Simulation summary

unmodified AlN (10-10) surface, ordered monolayer of the sulfonic acid C10H5F17O3S (R-SO3H → RSO3* + H*, R = 1H,1H,2H,2H-perfluorodecyl, H* on a surface anion), 2.59 molecules/nm², 2 per cell / rev-vdW-DF2 (remark: this kind of calculation missed its lab check; such tilts were far too large) / mean polar angle of the tail axes w.r.t. the surface normal 47.5 °
unmodified RuAl (110) surface, ordered monolayer of the carboxylic acid C19H38O2 (R-COOH → RCOO* + ½ H2, R = octadecyl), 5.32 molecules/nm², 2 per cell / rev-vdW-DF2 (remark: this kind of calculation missed its lab check; r2SCAN+rVV10's magnetism here may be an artefact; such tilts were far too large) / mean polar angle of the tail axes w.r.t. the surface normal 27 °
unmodified iridium (111), ordered monolayer of the carboxylic acid C13H10O2 (R-COOH → RCOO* + ½ H2, R = biphenyl-4-yl), 4.49 molecules/nm², 2 per cell / rev-vdW-DF2 (remark: this kind of calculation missed its lab check; such tilts were far too large) / mean polar angle of the tail axes w.r.t. the surface normal 4 °
Al2O3(1-102) (α phase, clean surface), ordered monolayer of the sulfonic acid C4H10O3S (R-SO3H → RSO3* + H*, R = butyl, H* on a surface anion), 2.74 molecules/nm², 2 per cell / rev-vdW-DF2 (remark: this kind of calculation missed its lab check; such tilts were far too large) / mean polar angle of the tail axes w.r.t. the surface normal 63.5 °
bare Ta(110), ordered monolayer of the thiol C6H6S (R-SH → RS* + ½ H2, R = phenyl), 3.72 molecules per nm², 2 per cell / rev-vdW-DF2 (remark: this kind of calculation missed its lab check; such tilts were far too large; a ring has leant over, and binds through its carbons; a packing with broken molecules is lower, so the layer may not last) / mean polar angle of the tail axes w.r.t. the surface normal 51.5 °
bare rutile TiO2(110), ordered monolayer of the phosphonic acid C12H11O3P (R-PO(OH)2 → RPO3H* + H*, R = biphenyl-4-yl, H* on a surface anion), 3.49 molecules per nm², 2 per cell / rev-vdW-DF2 (remark: this kind of calculation missed its lab check; sensitive to the slab's thickness; such tilts were far too large; protons moved, so the layer isn't quite the equation's product) / mean polar angle of the tail axes w.r.t. the surface normal 38 °
unmodified GaN (10-10) surface, ordered monolayer of the carboxylic acid C13H26O2 (R-COOH → RCOO* + H*, R = dodecyl, H* on a surface anion), 2.43 molecules/nm², 2 per cell / rev-vdW-DF2 (remark: this kind of calculation missed its lab check; such tilts were far too large) / mean polar angle of the tail axes w.r.t. the surface normal 66.5 °
uncoated rutile-phase GeO2(110), ordered monolayer of the amine C6H7N (R-NH2 → RNH2*, R = phenyl), 3.74 molecules/nm², 2 per cell / rev-vdW-DF2 (remark: this kind of calculation missed its lab check; sensitive to the slab's thickness; such tilts were far too large; not every molecule is bonded to the surface) / mean polar angle of the tail axes w.r.t. the surface normal 40 °
unmodified copper (100), ordered monolayer of the alcohol C8H18O (R-OH → RO* + ½ H2, R = octyl), 4.51 molecules/nm², 2 per cell / rev-vdW-DF2 (remark: this kind of calculation missed its lab check; such tilts were far too large) / mean polar angle of the tail axes w.r.t. the surface normal 37 °
unmodified NiAl (110) surface, ordered monolayer of the carboxylic acid C7HF5O2 (R-COOH → RCOO* + ½ H2, R = pentafluorophenyl), 4.33 molecules/nm², 2 per cell / rev-vdW-DF2 (remark: this kind of calculation missed its lab check; such tilts were far too large) / mean polar angle of the tail axes w.r.t. the surface normal 9.5 °
bare CoSi2(111), ending in a Si-Co-Si trilayer, ordered monolayer of the amine C4H11N (R-NH2 → RNH2*, R = butyl), 5.47 molecules per nm², 2 per cell / rev-vdW-DF2 (remark: this kind of calculation missed its lab check; such tilts were far too large; not every molecule is bonded to the surface) / mean polar angle of the tail axes w.r.t. the surface normal 13.5 °
bare MgO(100), ordered monolayer of the thiol C4H10S (R-SH → RS* + H*, R = butyl, H* on a surface anion), 4.55 molecules per nm², 2 per cell / rev-vdW-DF2 (remark: this kind of calculation missed its lab check; such tilts were far too large; protons moved, so the layer isn't quite the equation's product) / mean polar angle of the tail axes w.r.t. the surface normal 29.5 °